DFT results

| Formula | Case | Method | Remark | Vertical charge transition level above the InP VBM (charge +2 → +1) [eV] | Energy gained by relaxing the defect in charge state +1 from the geometry of charge state +2 [eV] | Vertical charge transition level above the InP VBM (charge +1 → +2) [eV] | Energy gained by relaxing the defect in charge state +2 from the geometry of charge state +1 [eV] | ΔQ = (Σ m<sub>i</sub> ΔR_i²)^½ between charge states +2 and +1 [amu^½ Å] |
|---|---|---|---|---|---|---|---|---|
| P vacancy near the HfO<sub>2</sub>/InP(001) (In-terminated) interface | 2.0 Å into the InP from interface 2, the lower cation-terminated (001) face of InP against HfO2, at a site bonded to 4 In | HSE06 hybrid DFT | one site in one model; a metastable level; this method missed its lab check | 0.96 | 0.70 | -0.29 | 0.54 | 9.3 |